DFT results

Calculations on MgSnC2N4 [R-3m, #166] with hybrid DFT (HSE06) yield a computed band gap Eg of 2.67 eV. With GAM, we obtain for W2Nb2C3 [C2/m, #12] a density of electronic states g(E) within roughly 0.2 eV on either side of the Fermi level of 0.421 states/eV per atom. With DFT (r2SCAN), we obtain for Nb8Ru [I4/mmm] a density of electronic states g(E) within roughly 0.2 eV on either side of the Fermi level of 0.961 states/eV per atom. Calculations on Ga2AlNAs2 [P3m1, #156] with vdW-DF2 yield a cell volume per atom of 21.1 Å3/atom. With DFT-PBEsol, we obtain for In3Y3RhCuZn [P-62c, #190] a computed band gap Eg of 0.00 eV. With DFT-PBEsol, we obtain for ordered PbHgS0.5Se1.5 [Cm, #8] a ρ of 8.826 g/cm3, an avg. NN distance rNN of 2.722 Å, a lattice parameter b of 4.191 Å, a c of 7.038 Å, a β (conventional cell) of 101.0 degrees and an average Hg-site bond length (5 nearest neighbors) of 2.851 Å. Calculations on Cu2SiSe3 [P21/c] (+1.5% biaxial strain in the (001) plane) with DFT-PBEsol yield a cell volume per atom of 20.4 Å3/atom. Calculations on Co4Pd3Ni3 [P3m1, #156] (uniaxial strain ∥ [11-20]: -2%) with DFT-PBEsol yield a mean transverse normal strain of 0.588 %. Calculations on SrPb5Se6 [C2/m, #12] (with the lattice vectors of SrCa5Se6) with hybrid DFT (HSE06) yield a computed smallest direct gap of 1.146 eV. Calculations on GeMg4O5 [I4/mmm, #139] (P = 10 GPa) with DFT-PBEsol (remark: doubtful) yield an optical reflectance for 589 nm light of 14.46 % and an optical constant k at λ = 589 nm of 0.476. With DFT (r2SCAN), we obtain for Au3Cd [I4/mmm, #139] (uniaxial strain ∥ [110]: +2%) a mean transverse normal strain of -0.840 %. Calculations on SrMnZnAs [P4/nmm, #129] with DFT-PBEsol (remark: without LO-TO splitting) yield a highest optical phonon frequency at Γ of 312 cm-1. With DFT (r2SCAN), we obtain for W2TiSi2C5 [P3m1, #156] an E_f of 0.13 eV per atom. Calculations on FeCo5Al4 [P4/mmm, #123] (P = 15 GPa) with DFT-PBEsol yield a magnetic moment per atom of 0.49 μB per atom. Calculations on Pd6Si [P4/mmm, #123] with M06-SX yield a computed band gap Eg of 0.00 eV. Calculations on Mg2Y2O5 [P6_3/mmc, #194] (with the lattice vectors of Mg2Sc2O5) with DFT-PBEsol yield a polycrystalline shear modulus in the Voigt-Reuss-Hill approximation of 37.96 GPa, a Hill-averaged Young's modulus of 107.6 GPa, an elastic stiffness coefficient c11 of 323.3 GPa, an elastic stiffness coefficient c12 of 281.5 GPa and an elastic stiffness coefficient c13 of 124.5 GPa.